DFT results

Compound & System & Method & Remark & Result \\
\hline
bare Pt(111) & reaction C4H7O* → C3H7* + CO* at a full inhibitor layer of butanal (bound by butanal → C4H7O* + ½ H2; 5.4 per nm²), 1.67 nm² cell & transition-state theory on optB88-vdW//r2SCAN+rVV10 & r2SCAN+rVV10 missed its lab check on layers' densities and losses; other bonds change too; the loss may only thin the layer; the product can fall back, so it assumes a further step that takes 1 s; the products may lie far above their lowest places; the reference surface relaxed to a lower form; with estimated vibrations & log10 of the net rate per site in s⁻¹ at 150 °C, ignoring competing reactions -6.6; log10 of the net rate per site in s⁻¹ at 250 °C, ignoring competing reactions -2.7; log10 of the net rate per site in s⁻¹ at 350 °C, ignoring competing reactions -0.6; log10 of the net rate per site in s⁻¹ at 450 °C, ignoring competing reactions -0.4 \\
2×1 reconstruction of Si(100) with one NH$_{2}$ and one H coadsorbed on each dimer and NH$_{2}$ at the same end of every dimer in a row & reaction [C4H9S]* + MoO2Cl2 → Cl* + [C4H9S]MoO2Cl at a full inhibitor layer of butanethiol (bound by BuSH + NH2* → C4H9S* + NH3; 3.4 per nm²), less one molecule per cell,, 1.18 nm² cell, gas at 10 Pa & transition-state theory on HSE06-D3(BJ)//r2SCAN+rVV10 & not checked against measurements; with estimated vibrations & log10 of the net rate per site in s⁻¹ at 250 °C, ignoring competing reactions -2.3; log10 of the net rate per site in s⁻¹ at 400 °C, ignoring competing reactions -1.7; log10 of the net rate per site in s⁻¹ at 550 °C, ignoring competing reactions -1.6 \\
bare Mo(110) surface & reaction MoO2Cl2 → MoOCl2* + O* at a full inhibitor layer of 1,3-diisopropylimidazol-2-ylidene (bound by IiPr → C9H15N2* + ½ H2; 2.0 per nm²), 1.54 nm² cell, gas at 10 Pa & transition-state theory on rev-vdW-DF2//r2SCAN+rVV10 & not checked against measurements; from a constrained structure, not a true saddle; its electronic state is in doubt; other bonds change too; the adsorbed precursor is ionized, so this holds only at about one per cell; the inhibitors move aside, over an unknown barrier; the product can fall back, so it assumes a further step that takes 1 s; the reference layer relaxed to a lower form; the top may be a constrained point on the way into the layer; with estimated vibrations & log10 of the net rate per site in s⁻¹ at 250 °C, ignoring competing reactions 4.2 \\
bare Ru(0001) surface & reaction Ru(tmm)(CO)3 → Ru(tmm)(CO)2* + CO* (Ru(tmm)(CO)3 = tricarbonyl(trimethylenemethane)ruthenium) at a full inhibitor layer of imidazole (bound by imidazole → C3H3N2* + ½ H2; 4.4 per nm²), less one molecule per cell,, 1.57 nm² cell, gas at 10 Pa & transition-state theory on r2SCAN+rVV10 & not checked against measurements; from a constrained structure, not a true saddle; the inhibitors move aside, over an unknown barrier; the product can fall back, so it assumes a further step that takes 1 s; the top may be a constrained point on the way into the layer; with estimated vibrations & log10 of the net rate per site in s⁻¹ at 150 °C, ignoring competing reactions -7.4; log10 of the net rate per site in s⁻¹ at 250 °C, ignoring competing reactions -8.6; log10 of the net rate per site in s⁻¹ at 350 °C, ignoring competing reactions -9.5 \\
amorphous SiO$_{2}$ surface with an OH density of 4.1 nm⁻² & reaction CoCp(CO)2 → Co(C5H5)(CO)* + CO (CoCp(CO)2 = dicarbonyl(cyclopentadienyl)cobalt) at a full inhibitor layer of bis(dimethylamino)dimethylsilane (bound by SiMe2(NMe2)2 + H* → SiC4H12N* + C2H7N; 2.1 per nm²), less one molecule per cell,, 1.45 nm² cell, gas at 10 Pa & transition-state theory on optB88-vdW//r2SCAN+rVV10 & not checked against measurements; one patch of a glass that a learned potential made; the reference layer relaxed to a lower form; the slab has a lower form; with estimated vibrations & log10 of the net rate per site in s⁻¹ at 150 °C, ignoring competing reactions -15.9; log10 of the net rate per site in s⁻¹ at 250 °C, ignoring competing reactions -12.7; log10 of the net rate per site in s⁻¹ at 350 °C, ignoring competing reactions -10.6 \\
clean TiN(100) surface & reaction [C2H6N]* + RuCpEt(CO)2 → [C2H6N]Ru(C5H5)Et(CO)* + CO (RuCpEt(CO)2 = dicarbonyl(cyclopentadienyl)(ethyl)ruthenium) at a full inhibitor layer of bis(dimethylamino)dimethylsilane (bound by SiMe2(NMe2)2 → SiC4H12N* + C2H6N*; 1.1 per nm²), 1.78 nm² cell, gas at 10 Pa & transition-state theory on r2SCAN+rVV10 & not checked against measurements; an unconfirmed saddle; its electronic state is in doubt; with estimated vibrations & log10 of the net rate per site in s⁻¹ at 150 °C, ignoring competing reactions -21.7; log10 of the net rate per site in s⁻¹ at 250 °C, ignoring competing reactions -18.0; log10 of the net rate per site in s⁻¹ at 350 °C, ignoring competing reactions -15.4 \\
wurtzite CoO(0001) with 5.7 bridging OH per nm² (a model of cobalt's native oxide), carrying the product of O-H* + RuCpEt(CO)2 → O-RuEt(CO)2* + CpH & reaction RuEt(CO)2* + H2 → RuH(CO)2* + C2H6, 1.40 nm² cell, gas at 10 Pa & transition-state theory on HSE06-D3(BJ)//r2SCAN+rVV10 & not checked against measurements; a higher saddle may lie on the way & log10 of the net rate per site in s⁻¹ at 150 °C, ignoring competing reactions -2.5; log10 of the net rate per site in s⁻¹ at 250 °C, ignoring competing reactions -1.6; log10 of the net rate per site in s⁻¹ at 350 °C, ignoring competing reactions -0.9; log10 of the net rate per site in s⁻¹ at 450 °C, ignoring competing reactions -0.5 \\
model native oxide of Cu: Cu$_{2}$O(100), bridging OH coverage 5.6 per nm² & reaction [C5H7O2]* + HfCl4 → Cl* + [C5H7O2]HfCl3* at a full inhibitor layer of acetylacetone (enol) (bound by Hacac + OH* → C5H7O2* + H2O; 2.8 per nm²), less one molecule per cell,, 1.43 nm² cell, gas at 10 Pa & transition-state theory on rev-vdW-DF2//r2SCAN+rVV10 & not checked against measurements; from a constrained structure, not a true saddle; in the adsorbed product the ligand only bridges to the surface; no saddle was found; the product can fall back, so it assumes a further step that takes 1 s; with estimated vibrations & log10 of the net rate per site in s⁻¹ at 150 °C, ignoring competing reactions -5.5; log10 of the net rate per site in s⁻¹ at 250 °C, ignoring competing reactions -4.4; log10 of the net rate per site in s⁻¹ at 350 °C, ignoring competing reactions -4.2 \\
hydrogen-passivated Si$_{0.5}$Ge$_{0.5}$(100)-(2×1) surface with a single H on every dimer atom & reaction Si-H* + Ru(EtCp)2 → Si-Ru(EtCp)* + EtCpH (Ru(EtCp)2 = bis(ethylcyclopentadienyl)ruthenium), 1.22 nm² cell, gas at 10 Pa & transition-state theory on optB88-vdW//r2SCAN+rVV10 & r2SCAN+rVV10 missed its lab check on sticking probabilities; a lower path may exist; one random arrangement of the alloy; with estimated vibrations & log10 of the net rate per site in s⁻¹ at 150 °C, ignoring competing reactions -18.3; log10 of the net rate per site in s⁻¹ at 250 °C, ignoring competing reactions -13.9; log10 of the net rate per site in s⁻¹ at 350 °C, ignoring competing reactions -10.9; log10 of the net rate per site in s⁻¹ at 450 °C, ignoring competing reactions -8.7 \\
bare W(110) surface & reaction Mo(C6H6)2 → Mo(C6H6)* + C6H6* at a full inhibitor layer of butanethiol (bound by BuSH → C4H9S* + ½ H2; 6.1 per nm²), less one molecule per cell,, 1.48 nm² cell, gas at 10 Pa & transition-state theory on optB88-vdW//r2SCAN+rVV10 & not checked against measurements; a structure isn't fully relaxed; from a constrained structure, not a true saddle; the final products' energy is unknown; the inhibitors move aside, over an unknown barrier; the reference layer relaxed to a lower form; the top may be a constrained point on the way into the layer; with estimated vibrations & log10 of the net rate per site in s⁻¹ at 150 °C, ignoring competing reactions -61.9; log10 of the net rate per site in s⁻¹ at 250 °C, ignoring competing reactions -50.2; log10 of the net rate per site in s⁻¹ at 350 °C, ignoring competing reactions -42.2 \\
amorphous HfO$_{2}$ surface with an OH density of 6.7 nm⁻² & reaction O-H* + Hf(MeCp)2Me(OMe) → O-Hf(MeCp)2Me* + MeOH (Hf(MeCp)2Me(OMe) = methoxo(methyl)bis(methylcyclopentadienyl)hafnium) at a full inhibitor layer of ethanol (bound by EtOH + OH* → C2H5O* + H2O; 5.9 per nm²), 1.19 nm² cell, gas at 10 Pa & transition-state theory on r2SCAN+rVV10 & not checked against measurements; a surface atom is drawn up, over an unknown barrier; an unconfirmed saddle; one patch of a glass that a learned potential made; the separated products may be too high; with estimated vibrations & log10 of the net rate per site in s⁻¹ at 150 °C, ignoring competing reactions -29.7; log10 of the net rate per site in s⁻¹ at 250 °C, ignoring competing reactions -24.8; log10 of the net rate per site in s⁻¹ at 350 °C, ignoring competing reactions -21.4 \\
amorphous TiO2 with 4.1 OH per nm², carrying the product of O-H* + MoOCl4 → O-MoOCl3* + HCl & reaction MoOCl3* + H2 → MoHOCl2* + HCl, 1.46 nm² cell, gas at 10 Pa & transition-state theory on rev-vdW-DF2//r2SCAN+rVV10 & not checked against measurements; an unconfirmed saddle; one patch of a glass that a learned potential made; with estimated vibrations & log10 of the net rate per site in s⁻¹ at 150 °C, ignoring competing reactions -5.9; log10 of the net rate per site in s⁻¹ at 250 °C, ignoring competing reactions -3.8; log10 of the net rate per site in s⁻¹ at 350 °C, ignoring competing reactions -2.4; log10 of the net rate per site in s⁻¹ at 450 °C, ignoring competing reactions -1.4 \\
uncovered cubic TaN(100) in a distorted form & reaction HfCp2Cl2 → C10H9Cl2Hf* + H* (by C-H scission, with the H going to the surface's N; HfCp2Cl2 = dichlorobis(cyclopentadienyl)hafnium), 1.54 nm² cell, gas at 10 Pa & transition-state theory on r2SCAN+rVV10 & this method missed its lab check on sticking probabilities; a structure isn't fully relaxed; its electronic state is in doubt; the ideal slab's distortion is peculiar to this cell; the product can fall back, so it assumes a further step that takes 1 s; with estimated vibrations & log10 of the net rate per site in s⁻¹ at 150 °C, ignoring competing reactions -3.2; log10 of the net rate per site in s⁻¹ at 250 °C, ignoring competing reactions -2.6; log10 of the net rate per site in s⁻¹ at 350 °C, ignoring competing reactions -2.2; log10 of the net rate per site in s⁻¹ at 450 °C, ignoring competing reactions -1.9 \\
bare Cu(100) & reaction MoCl5 → MoCl4* + Cl* at a full inhibitor layer of butanethiol (bound by BuSH → C4H9S* + ½ H2; 5.9 per nm²), less one molecule per cell,, 1.01 nm² cell, gas at 10 Pa & transition-state theory on r2SCAN+rVV10 & not checked against measurements; an inhibitor lifts off the surface, over an unknown barrier; from a constrained structure, not a true saddle; includes a rearrangement of the surface; the adsorbed precursor is ionized, so this holds only at about one per cell; the inhibitors move aside, over an unknown barrier; the product can fall back, so it assumes a further step that takes 1 s; the reference layer relaxed to a lower form; the top may be a constrained point on the way into the layer; with estimated vibrations & log10 of the net rate per site in s⁻¹ at 250 °C, ignoring competing reactions -1.2; log10 of the net rate per site in s⁻¹ at 400 °C, ignoring competing reactions 1.7; log10 of the net rate per site in s⁻¹ at 550 °C, ignoring competing reactions 0.2 \\
clean NiSi(010) facet (space group No. 62 in the Pnma setting, shortest lattice vector b) & reaction Hf(NEtMe)4 → C12H31HfN4* + H* (by C-H scission; Hf(NEtMe)4 = tetrakis(ethylmethylamido)hafnium), 2.26 nm² cell, gas at 10 Pa & transition-state theory on rev-vdW-DF2//r2SCAN+rVV10 & this method missed its lab check on sticking probabilities; assumes that the H is carried off; the slab has a lower form; with estimated vibrations & log10 of the net rate per site in s⁻¹ at 150 °C, ignoring competing reactions 1.6; log10 of the net rate per site in s⁻¹ at 250 °C, ignoring competing reactions 3.6; log10 of the net rate per site in s⁻¹ at 350 °C, ignoring competing reactions 3.3; log10 of the net rate per site in s⁻¹ at 450 °C, ignoring competing reactions 1.9 \\
disordered RuO2 layer on Ru(0001), with 3.8 OH per nm² (a model of ruthenium's native oxide), carrying the product of O-H* + RuO4 → O-RuO3(OH)* & reaction RuO3(OH)* + H2 → (RuO3(OH)·H2)* (with its H-H bond parted), 1.57 nm² cell, gas at 10 Pa & transition-state theory on rev-vdW-DF2//r2SCAN+rVV10 & not checked against measurements; its electronic state is in doubt; one patch of a glass that a learned potential made; the reference surface relaxed to a lower form; the surface rearranged as it relaxed & log10 of the net rate per site in s⁻¹ at 150 °C, ignoring competing reactions -8.2; log10 of the net rate per site in s⁻¹ at 250 °C, ignoring competing reactions -6.2; log10 of the net rate per site in s⁻¹ at 350 °C, ignoring competing reactions -4.8; log10 of the net rate per site in s⁻¹ at 450 °C, ignoring competing reactions -3.8 \\
amorphous WO3 with 4.1 OH per nm² (a model of tungsten's native oxide), carrying the product of O-H* + RuCp2 → O-Ru(C5H5)* + CpH & reaction Ru(C5H5)* + H2 → RuH* + CpH, 1.46 nm² cell, gas at 10 Pa & transition-state theory on optB88-vdW//r2SCAN+rVV10 & not checked against measurements; one patch of a glass that a learned potential made; the precursor's own reaction is doubtful; the product can fall back, so it assumes a further step that takes 1 s; with estimated vibrations & log10 of the net rate per site in s⁻¹ at 150 °C, ignoring competing reactions -14.0; log10 of the net rate per site in s⁻¹ at 250 °C, ignoring competing reactions -13.5; log10 of the net rate per site in s⁻¹ at 350 °C, ignoring competing reactions -13.2; log10 of the net rate per site in s⁻¹ at 450 °C, ignoring competing reactions -13.0 \\
amorphous Al$_{2}$O$_{3}$ surface with an OH density of 7.2 nm⁻² & reaction [C2H5O]* + Mo(NtBu)2(NMe2)2 → NMe2* + [C2H5O]Mo(NtBu)2(NMe2) (Mo(NtBu)2(NMe2)2 = bis(tert-butylimido)bis(dimethylamido)molybdenum) at a full inhibitor layer of ethanol (bound by EtOH + OH* → C2H5O* + H2O; 5.4 per nm²), less one molecule per cell,, 1.11 nm² cell, gas at 10 Pa & transition-state theory on r2SCAN+rVV10 & not checked against measurements; crowded by its periodic images; from a constrained structure, not a true saddle; in the adsorbed product the ligand only bridges to the surface; one patch of a glass that a learned potential made; the constraint may raise the top; the slab has a lower form; with estimated vibrations & log10 of the net rate per site in s⁻¹ at 150 °C, ignoring competing reactions -16.2; log10 of the net rate per site in s⁻¹ at 250 °C, ignoring competing reactions -14.2; log10 of the net rate per site in s⁻¹ at 350 °C, ignoring competing reactions -12.8 \\
amorphous MoO3 with 4.1 OH per nm² (a model of molybdenum's native oxide), carrying the product of O-H* + MoO2(acac)2 → O-MoO2(acac)* + Hacac & reaction MoO2(acac)* + H2 → (MoO2(acac)·H2)* (with its H-H bond parted), 1.46 nm² cell, gas at 10 Pa & transition-state theory on r2SCAN+rVV10 & not checked against measurements; from a constrained structure, not a true saddle; one patch of a glass that a learned potential made; the precursor's own reaction is doubtful; with estimated vibrations & log10 of the net rate per site in s⁻¹ at 150 °C, ignoring competing reactions -17.6; log10 of the net rate per site in s⁻¹ at 250 °C, ignoring competing reactions -13.5; log10 of the net rate per site in s⁻¹ at 350 °C, ignoring competing reactions -10.6; log10 of the net rate per site in s⁻¹ at 450 °C, ignoring competing reactions -8.7 \\
hydroxylated (0001) surface of wurtzite ZnO with 5.6 bridging OH groups per nm² & reaction C3H9OSi* + H* → C3H10OSi at a full inhibitor layer of (dimethylamino)trimethylsilane (bound by SiMe3(NMe2) + H* → SiC3H9* + C2H7N; 2.8 per nm²), 1.44 nm² cell & transition-state theory on r2SCAN+rVV10 & this method missed its lab check on layers' densities and losses; the polar slab has an unscreened field; the saddle may be that of another motion & log10 of the net rate per site in s⁻¹ at 150 °C, ignoring competing reactions -13.7; log10 of the net rate per site in s⁻¹ at 250 °C, ignoring competing reactions -7.6; log10 of the net rate per site in s⁻¹ at 350 °C, ignoring competing reactions -3.5; log10 of the net rate per site in s⁻¹ at 450 °C, ignoring competing reactions -0.6 \\
hydroxylated monoclinic ZrO2(-111), with 4.5 bridging OH per nm² & reaction O-H* + Mo(cht)(CO)3 → O-Mo(CO)3(cht·H)* (Mo(cht)(CO)3 = tricarbonyl(cycloheptatriene)molybdenum), 1.33 nm² cell, gas at 10 Pa & transition-state theory on ωB97M-V//r2SCAN+rVV10 & r2SCAN+rVV10 missed its lab check on sticking probabilities; a lower, reacted state exists; includes a rearrangement of the surface; the product can fall back, so it assumes a further step that takes 1 s & log10 of the net rate per site in s⁻¹ at 150 °C, ignoring competing reactions -8.4; log10 of the net rate per site in s⁻¹ at 250 °C, ignoring competing reactions -9.6; log10 of the net rate per site in s⁻¹ at 350 °C, ignoring competing reactions -10.5; log10 of the net rate per site in s⁻¹ at 450 °C, ignoring competing reactions -11.0 \\
Ge(100) (2×1) reconstructed surface with every dimer atom capped by one H & reaction Ge-H* + PH2(tBu) → Ge-PH(tBu)* + H2 (PH2(tBu) = (tert-butyl)phosphine), 1.28 nm² cell, gas at 10 Pa & transition-state theory on optB88-vdW//r2SCAN+rVV10 & r2SCAN+rVV10 missed its lab check on sticking probabilities; with estimated vibrations & log10 of the net rate per site in s⁻¹ at 150 °C, ignoring competing reactions -16.1; log10 of the net rate per site in s⁻¹ at 250 °C, ignoring competing reactions -13.0; log10 of the net rate per site in s⁻¹ at 350 °C, ignoring competing reactions -10.9; log10 of the net rate per site in s⁻¹ at 450 °C, ignoring competing reactions -9.4 \\
bare tetragonal W$_{2}$N(001) in the β-Mo$_{2}$N structure & reaction Ru(EtCp)2 → C14H17Ru* + H* (by C-H scission, on the surface's metal atoms; Ru(EtCp)2 = bis(ethylcyclopentadienyl)ruthenium) at a full inhibitor layer of (dimethylamino)trimethylsilane (bound by SiMe3(NMe2) → SiC5H14N* + ½ H2; 2.0 per nm²), 1.46 nm² cell, gas at 10 Pa & transition-state theory on r2SCAN+rVV10 & not checked against measurements; assumes that the H is carried off; its electronic state is in doubt; the slab has a lower form; the top may be a constrained point on the way into the layer; with estimated vibrations & log10 of the net rate per site in s⁻¹ at 150 °C, ignoring competing reactions -5.0; log10 of the net rate per site in s⁻¹ at 250 °C, ignoring competing reactions -4.6; log10 of the net rate per site in s⁻¹ at 350 °C, ignoring competing reactions -4.2 \\
rutile SnO$_{2}$(110), hydroxylated (terminal OH: 4.7 nm⁻², bridging OH: 4.7 nm⁻²) & reaction O-H* + Ru(EtCp)2 → O-Ru(EtCp)* + EtCpH (Ru(EtCp)2 = bis(ethylcyclopentadienyl)ruthenium), 1.29 nm² cell, gas at 10 Pa & transition-state theory on optB88-vdW//r2SCAN+rVV10 & r2SCAN+rVV10 missed its lab check on sticking probabilities; an electron probably moves on adsorption; sensitive to the slab's thickness & log10 of the net rate per site in s⁻¹ at 150 °C, ignoring competing reactions -9.5; log10 of the net rate per site in s⁻¹ at 250 °C, ignoring competing reactions -7.6; log10 of the net rate per site in s⁻¹ at 350 °C, ignoring competing reactions -6.3; log10 of the net rate per site in s⁻¹ at 450 °C, ignoring competing reactions -5.4 \\